| Formula | System | Method | r(H–Br) for the bond being formed [Å] | BO_Mayer(H–Br) of the forming bond |
|---|---|---|---|---|
| activated complex in the gas-phase protolytic reaction between TaHBr4 and H2 that yields TaH2Br3 and HBr | singlet path | ωB97X-D3(BJ) | 1.47 | 0.81 |